formula & theory & remark & result \\
\hline
NiGa on diamond(110) & r2SCAN & - & interfacial energy 3.98 J/m2 \\
Rh$_{2}$P/6H-SiC(000$\bar{1}$) interface & r2SCAN & - & interfacial energy 1.46 J/m2 \\
4H-SiC with a Sm$_{0.9}$Ti$_{0.1}$O$_{1.33}$N$_{0.15}$ overlayer & dielectric-dependent PBE0 & a learned potential made the glass; 4f levels left out & theoretical E$_{g}$,ins 3.987 eV \\
AlSb(110)/CuGaTe$_{2}$(110) stack & r²SCAN+rVV10 & - & ideal work of adhesion 1.23 J/m2; minimum distance across the interface 2.52 Å; interfacial dipole 0.00 eV \\
rhombohedral LaAlO$_{3}$(01$\bar{1}$2)/Nb(100) stack, which rearranged & r²SCAN+rVV10 & this method missed its lab check & static relative permittivity of the film normal to the interface 26.1 \\
Nb$_{5}$Si$_{3}$/Si(111) interface, with segregated As & r2SCAN & - & interfacial energy 1.22 J/m2 \\
crystalline Nb$_{3}$ScC$_{4}$/HfO$_{2}$ stack & r2SCAN & a learned potential made the glass; this method failed its lab check & effective metal work function 4.266 eV \\
Cu3Au(111) on Al2O3(11−20) (corundum structure) & r²SCAN+rVV10 with HSE06 band edges & - & n-type Schottky barrier height 3.43 eV \\
Rh(001) on a MgWO$_{4}$(010) substrate & r²SCAN+rVV10 with HSE06 band edges & - & n-type Schottky barrier height 1.05 eV \\
W$_{3}$Ga/Al$_{2}$O$_{3}$ stack & r²SCAN with HSE06 band edges & a learned potential made the glass; doubtful & p-type Schottky barrier height 4.386 eV \\
R-3m Ba3V2O8(0001) on Pnna BiNbO4(010) & r²SCAN+rVV10 with HSE06 band edges & - & hole barrier from Ba$_{3}$V$_{2}$O$_{8}$ into BiNbO$_{4}$ -0.01 eV; electron barrier from BiNbO$_{4}$ into Ba$_{3}$V$_{2}$O$_{8}$ 1.19 eV \\
YSb/InAlAs$_{2}$(001) interface & r2SCAN & - & interfacial energy -0.56 J/m2 \\
Rh(001) on a LaScO$_{3}$(100) substrate & r²SCAN+rVV10 with HSE06 band edges & - & n-type Schottky barrier height 2.64 eV \\
tetragonal ZrO$_{2}$(001)/1L-MoTe$_{2}$ stack & r²SCAN+rVV10 & an idealized interface; this method failed its lab check & frozen-ion A/C of the interface 11.3 m²/F; ΔEOT (frozen ions) 3.9 Å \\
monoclinic HfO$_{2}$(111) contacted by LaMg(100) & r²SCAN+rVV10 with HSE06 band edges & this method failed a lab check: a barrier's change between two metals on one substrate & n-type Schottky barrier height 0.96 eV; p-type Schottky barrier height 4.70 eV \\
V(110) on a SnO$_{2}$(100) substrate & r²SCAN+rVV10 & the interface didn't stay intact; this method failed its lab check & separation work 4.89 J/m2; adhesion energy W$_{ad}$ (capped at twice the metal's surface energy) 4.89 J/m2; equilibrium contact angle 48 deg \\
Pbam Ti9Se2(010) on P213 RuGe(100) & r²SCAN+rVV10 with HSE06 band edges & this method failed a lab check: a barrier's change between two metals on one substrate & n-type Schottky barrier height 0.35 eV; p-type Schottky barrier height 0.20 eV \\
1L-antimonene contacted by IrTe$_{2}$ & r²SCAN+rVV10 & - & interfacial spacing 3.05 Å; work function Φ of the contact 5.148 eV; vacuum-level shift ΔE$_{vac}$ upon sheet adsorption -0.777 eV \\
Nb/BP(110) interface & r2SCAN & - & interfacial energy 0.44 J/m2 \\
Sc on GaN(10-10) & r²SCAN with HSE06 band edges & this method failed its lab check & n-type Schottky barrier height 0.64 eV; p-type Schottky barrier height 2.51 eV \\
V$_{3}$Si/Ga$_{2}$AsSb(001) interface & r²SCAN with HSE06 band edges & this method failed a lab check: a barrier's change between two contacts on one III–V crystal; this method failed a lab check: a barrier's change between two nitrides or other such compounds on Si or Ge & n-type Schottky barrier height 0.23 eV; p-type Schottky barrier height 0.18 eV \\
Al$_{0.75}$Ga$_{0.25}$As$_{0.5625}$Sb$_{0.4375}$/AlAs$_{1-x}$Sb$_{x}$ (x = 0.4375) heterojunction on a (001) InP substrate & HSE06 + spin-orbit coupling & - & electron barrier from Al$_{0.75}$Ga$_{0.25}$As$_{0.5625}$Sb$_{0.4375}$ into AlAs$_{0.5625}$Sb$_{0.4375}$ -0.121 eV; hole barrier from Al$_{0.75}$Ga$_{0.25}$As$_{0.5625}$Sb$_{0.4375}$ into AlAs$_{0.5625}$Sb$_{0.4375}$ 0.130 eV; theoretical energy gap of Al$_{0.75}$Ga$_{0.25}$As$_{0.5625}$Sb$_{0.4375}$ 1.544 eV; theoretical energy gap of AlAs$_{0.5625}$Sb$_{0.4375}$ 1.553 eV \\
HoTe(100)/TiB(001) stack & r²SCAN+rVV10 & - & ideal work of separation (W$_{sep}$) 2.07 J/m2; minimum interfacial distance 2.49 Å; work function difference (HoTe minus TiB) -0.47 eV \\
hexagonal WN (0001)/rhombohedral BaSnF6 (11-20) stack & r²SCAN+rVV10 & - & minimum interfacial distance 2.17 Å; interfacial dipole 1.28 eV \\